DFT results

amorphous SiO2 with 4.1 OH per nm², C atom (in a molecule with no bond to the surface; bonded to 3 H and N) of intact adsorbed MeNH2, coverage 0.69 per nm² by r2SCAN ΔSCF on r2SCAN+rVV10 geometries (remark: not checked against measurements; one small patch, and a learned potential made the glass; the surface is metastable, as it has a lower form) -> core-level C 1s binding-energy shift (relative to C bonded to 3 H and N in gaseous MeNH2) 0.13 eV, initial-state part of the C 1s shift (relative to C bonded to 3 H and N in gaseous MeNH2) 0.86 eV, final-state (screening) part of the C 1s shift (relative to C bonded to 3 H and N in gaseous MeNH2) -0.73 eV
Ru(0001), with a quarter layer of O in hcp hollows (2×2), C atom (bonded to 3 H and C; one of 12 alike) of intact adsorbed Hf(OtBu)4, coverage 0.57 per nm² by PBEsol ΔSCF on r2SCAN+rVV10 geometries (remark: not checked against measurements; a bond of the surface opens) -> core-level C 1s binding-energy shift (relative to C bonded to 3 H and C in gaseous Hf(OtBu)4, after adding the adsorbate-free surface's work function) -0.13 eV
hydroxylated α-Al2O3(0001) surface with 15.3 bridging OH groups per nm², C atom (in a molecule with no bond to the surface; bonded to O and Co; one of 2 alike) of intact adsorbed CoCp(CO)2, adsorbed at an areal density of 0.73/nm² by PBEsol ΔSCF on r2SCAN+rVV10 geometries (remark: not checked against measurements; less sure, as electrons probably drifted into a level that the hole pulls down) -> core-level C 1s binding-energy shift (relative to C bonded to O and Co in gaseous CoCp(CO)2) -0.73 eV
aminated m-HfO2(001) with 3.8 bridging NH2/nm² and 3.8 bridging OH/nm², C atom (in C4F5; bonded to 2 F and C; C-F 1.32 Å, C-C 1.33 Å) of reacted hexafluorobutadiene (split into C4F5 (on O) and F (on Hf)), adsorbed at an areal density of 0.95/nm² by HSE06 ΔSCF on r2SCAN+rVV10 geometries (remark: not checked against measurements; the surface is metastable, as it has a lower form; other products may be lower; less sure, as electrons probably drifted into a level that the hole pulls down) -> core-level C 1s binding-energy shift (relative to C bonded to 2 F and C in gaseous C4F6) -2.09 eV
pristine (0001) facet of β-phase Si3N4, C atom (bonded to 2 C and F) of intact adsorbed hexafluorobutadiene, adsorbed at an areal density of 0.67/nm² by PBEsol ΔSCF on r2SCAN+rVV10 geometries (remark: not checked against measurements; the surface is metastable, as it has a lower form; at best metastable, as a reacted form is lower; less sure, as electrons probably drifted into a level that the hole pulls down) -> core-level C 1s binding-energy shift (relative to C bonded to 2 C and F in gaseous C4F6) -0.65 eV
bare monoclinic ZrO2(-111), C atom (bonded to 3 H and N; C-N 1.45 Å; one of 7 alike) of intact adsorbed Hf(NMe2)4, coverage 0.75 per nm² by PBEsol ΔSCF on r2SCAN+rVV10 geometries (remark: not checked against measurements) -> core-level C 1s binding-energy shift (relative to C bonded to 3 H and N in gaseous Hf(NMe2)4, a mean over 8 such atoms) -0.52 eV
bare Pt(111), C atom (in C3H9Si; bonded to 3 H and Si; one of 3 alike) of reacted SiHMe3 (split into C3H9Si (on Pt) and H (on Pt)), coverage 0.94 per nm² by r2SCAN ΔSCF on r2SCAN+rVV10 geometries (remark: not checked against measurements; other products may be lower) -> core-level C 1s binding-energy shift (relative to C bonded to 3 H and Si in gaseous SiHMe3, after adding the adsorbate-free surface's work function) -1.16 eV, initial-state part of the C 1s shift (relative to C bonded to 3 H and Si in gaseous SiHMe3, after adding the adsorbate-free surface's work function) 0.88 eV, final-state (screening) part of the C 1s shift (relative to C bonded to 3 H and Si in gaseous SiHMe3, after adding the adsorbate-free surface's work function) -2.04 eV
bare, distorted (100) surface of cubic TaN, C atom (bonded to 3 H and C; one of 6 alike) of intact adsorbed SiH2(NHtBu)2, adsorbed at an areal density of 0.65/nm² by RPBE ΔSCF on r2SCAN+rVV10 geometries (remark: not checked against measurements; the thin slab distorts; the surface is metastable, as it has a lower form; the slab is probably too thin, so it may be 0.4 eV off; the hole is probably overscreened in this small cell) -> core-level C 1s binding-energy shift (relative to C bonded to 3 H and C in gaseous SiH2(NHtBu)2, after adding the adsorbate-free surface's work function) -0.75 eV
bare GaN(10-10) surface, C atom (in C3H7O; bonded to 3 H and C; C-C 1.52 Å) of reacted iPrOH (split into C3H7O (on Ga) and H (on N)), adsorbed at an areal density of 1.01/nm² by PBEsol ΔSCF on r2SCAN+rVV10 geometries (remark: not checked against measurements; other products may be lower) -> core-level C 1s binding-energy shift (relative to C bonded to 3 H and C in gaseous iPrOH, a mean over 2 such atoms) -1.35 eV
hydroxylated wurtzite ZnO(10-10), with 3.0 terminal OH, 3.0 bridging OH and 3.0 H2O per nm² of surface, C atom (in C2H6Ga; bonded to 3 H and Ga; one of 2 alike) of the adsorbed product of the step O-H* + GaMe3 → O-GaMe2* + CH4, adsorbed at an areal density of 0.75/nm² by r2SCAN ΔSCF on r2SCAN+rVV10 geometries (remark: not checked against measurements; the product may have lower forms) -> core-level C 1s binding-energy shift (relative to C bonded to 3 H and Ga in gaseous GaMe3) -1.08 eV, initial-state part of the C 1s shift (relative to C bonded to 3 H and Ga in gaseous GaMe3) -0.12 eV, final-state (screening) part of the C 1s shift (relative to C bonded to 3 H and Ga in gaseous GaMe3) -0.96 eV
Mo(110), with half a layer of O in threefold hollows (2×1), C atom (in C12H10Co2O6; bonded to O and Co; one of 5 alike) of reacted dicobalt hexacarbonyl tert-butylacetylene (rearranged), coverage 0.55 per nm² by r2SCAN ΔSCF on r2SCAN+rVV10 geometries (remark: not checked against measurements; other products may be lower) -> core-level C 1s binding-energy shift (relative to C bonded to O and Co in gaseous CCTBA, a mean over 6 such atoms, after adding the adsorbate-free surface's work function) -1.43 eV, initial-state part of the C 1s shift (relative to C bonded to O and Co in gaseous CCTBA, a mean over 6 such atoms, after adding the adsorbate-free surface's work function) 0.66 eV, final-state (screening) part of the C 1s shift (relative to C bonded to O and Co in gaseous CCTBA, a mean over 6 such atoms, after adding the adsorbate-free surface's work function) -2.09 eV